First-principles data

Crystal	System	Theory	Remark	Result
bare Si(100)-p(2×2) surface with asymmetric dimers	one impact of a neutral 25 eV Xe atom, incidence along the surface normal, lateral distance 1.79 Å to an Si atom at the top and 0.84 Å to an Si atom 1.4 Å below the top, slab temperature 0 K	RPBE on r2SCAN geometries	not checked against measurements; a longer run might end differently; not converged with the k-mesh; one trajectory, not a mean	energy of the relaxed post-impact slab and all outgoing species at rest, relative to the initial slab plus the isolated projectile 4.89 eV
adsorbate-free W(100)	one impact of a neutral 25 eV He atom, impacting along the normal, in-plane distances 1.86 Å and 1.91 Å from two uppermost W atoms, at 0 K	r2SCAN+rVV10 on r2SCAN geometries	not checked against measurements; one trajectory, not a mean	ΔE_lasting = E(relaxed slab with He) + E(whatever left it, at rest) − E(untouched slab) − E(free He) 6.18 eV
fluorinated monoclinic HfO2(-111), with 18.3 F per nm²	one impact of a neutral 25 eV Xe atom, incident along the normal, on a line that passes 1.14 Å from F 1.0 Å above the top and 1.30 Å from Hf 0.5 Å below the top, slab at 0 K	r2SCAN	not checked against measurements; one trajectory, not a mean; too near zero to tell its sign	energy of the relaxed post-impact slab and all outgoing species at rest, relative to the initial slab plus the isolated projectile 0.00 eV
β-Si3N4(0001) with 6.0 NH2 and 6.0 NH per nm², after 4.0 exchanges per nm² of NH2 for F	one impact of a neutral 50 eV Ar atom, incident along the normal, on a line that passes 1.43 Å from F 0.2 Å below the top and 1.64 Å from H 0.8 Å below the top, slab at 0 K	r2SCAN+rVV10 on r2SCAN geometries	not checked against measurements; a longer run might end differently; one trajectory, not a mean	ΔE_lasting = E(relaxed slab with Ar) + E(whatever left it, at rest) − E(untouched slab) − E(free Ar) 10.33 eV